Calculated properties

reaction Co(acac)3* → Co(acac)2* + acac* on Co/Si-terminated CoSi(100) precovered with 2.6 CH3 per nm², 1.56 nm² cell, acac: acetylacetonate | rev-vdW-DF2 (remark: the surface itself rearranges; DFT didn't follow the whole path; an earlier saddle may be higher) | length of the breaking Co-O bond in the transition state 3.34 angstrom | imaginary frequency of the transition state (magnitude, rigid slab) 12 1/cm | q_Bader(ads) at the TS -1.77 e | ZPE correction to the forward barrier -0.05 eV
reaction CoO(iPr-amd)* → Co(iPr-amd)* + O* on Co(0001), iPr-amd: N,N'-diisopropylacetamidinate | rev-vdW-DF2 (remark: the barrier may be far too high, as the path may not begin at the reactant's lowest pose) | length of the breaking Co-O bond in the transition state 2.54 angstrom | imaginary frequency of the transition state (magnitude, rigid slab) 90 1/cm | q_Bader(ads) at the TS -0.83 e | ZPE correction to the forward barrier -0.03 eV